DFT results

Formula	Symmetry	System	Method	Remark	Result
monoclinic VNi2Si	P2_1/m	-	DFT-r2SCAN	-	electronic density of states near the Fermi level (within about 0.2 eV) 0.623 states/eV per atom
Mg6TeSe5	C2/m	-	DFT-PBEsol	-	compression modulus 61 GPa
CS2	P42/mnm	at 2 GPa	r²SCAN+rVV10	-	average volume per atom 22 Å3/atom
monoclinic RhAg3Cu4	P2/m	+1.6% (001) biaxial strain	DFT-PBEsol	-	average volume per atom 14 Å3/atom
NbVBr6	Fm-3m	-	SCAN	-	electronic density of states near the Fermi level (within about 0.2 eV) 0.551 states/eV per atom; spin polarization ratio near the Fermi energy -99.88 %; maximum spin magnetic moment on a single atom 2.492 Bohr magnetons
double perovskite La2FeCoO6	R-3	-0.75% [0001] uniaxial strain	PET-OMat-S+D3(BJ) (machine-learned potential)	-	energy relative to the unstrained structure 0.471 meV per atom; uniaxial stress (+ tensile, − compressive) -1.761 GPa
trigonal InAlAs2	P3m1	-1% (11-20) biaxial strain	DFT-HSE06	without LO-TO splitting	ω_max(Γ) 358 cm⁻¹
Ti6Ge2Ta	P-62m	-	DFT-PBEsol	-	E_form -0.3 eV/atom